At the PET-OMAD-S (machine-learned potential) level, InAl₄N₅ in No. 82 shows a bulk elastic modulus of 182 GPa.

According to PET-MAD-S 1.6 (machine-learned potential), W₂CuPd₃ in No. 25 has a bulk elastic modulus of 224 GPa.

According to DFT-PBEsol, NaLiMg₂I₆ in No. 8 has a bulk elastic modulus of 14 GPa.

At the DFT-PBEsol level, MgLi2TiSe4 in I-4 shows a bulk elastic modulus of 33 GPa.

At the DFT-PBEsol level, ZrAu₃ in No. 194 shows a bulk elastic modulus of 164 GPa.

At the DFT-PBEsol level, SrCa3Cu2 in P4mm shows a bulk elastic modulus of 27 GPa.

According to DFT-PBEsol, NaAgTe in No. 67 has a bulk elastic modulus of 18 GPa.

According to PET-MAD-S 1.6 (machine-learned potential), Ga₅AlNP₅ in No. 8 has a bulk elastic modulus of 88 GPa.

According to DFT-PBEsol, NaAgSe in No. 194 has a bulk elastic modulus of 36 GPa.

At the DFT (r2SCAN) level, FrCs₃Br₄Cl₄ in No. 38 shows a bulk elastic modulus of 9 GPa.

At the DFT-PBEsol level, ScYSe3 in P21/m shows a bulk elastic modulus of 36 GPa.

According to DFT (LDA), PoTeSe₄ in No. 10 has a bulk elastic modulus of 39 GPa.

According to SevenNet-0 (machine-learned potential), Ta₂Ti₄C₃ in No. 156 has a bulk elastic modulus of 164 GPa.

At the DFT-PBEsol level, ZnCuSnSiAs₄ in No. 82 shows a bulk elastic modulus of 71 GPa.

According to PET-OMAD-S (machine-learned potential), NaMgVO₄ in No. 63 has a bulk elastic modulus of 90 GPa.

According to DFT-PBEsol, TaAlRu₄ in No. 216 has a bulk elastic modulus of 262 GPa.